Computed values

Calculations on ErMn₂Ge₂ [I4/mmm, no. 139] with r2SCAN yield a volume of 18 Å³/atom.
Calculations on wurtz-stannite CdAg$_{2}$SiS$_{4}$ with r2SCAN+rVV10 yield an energy of formation of -0.6 eV/atom.